Simulation summary

r2SCAN run on amorphous indium gallium zinc oxide with an atomic ratio of In:Ga:Zn = 3:2:1, Ga atom (bonded to 4 O; 2.65 Å from the defect) at interstitial H (charge -1; as H on metal; nearest metals In at 1.7 Å, In at 2.0 Å, Ga at 2.6 Å, Ga at 2.7 Å and Ga at 3.5 Å) (remark: such values missed their lab check; a learned potential made the glass; usually not the lowest form at this charge) finished: gallium-71 quadrupolar coupling C_Q = -16.6 MHz, asymmetry parameter of the nuclear quadrupole interaction = 0.37